Calculated properties

Task: estimate the PET-OMat-S (machine-learned potential) result for Ta4MnRu (space group Pmmn).
Answer: minimum optical phonon frequency ω_min at the Γ point (imaginary modes negative) 59.01 cm^-1

Q: What does EAM (force field) give for CoAgAl2 (space group Fm-3m)?
A: The minimum optical phonon frequency ω_min at the Γ point (imaginary modes negative) is 115.1 cm^-1.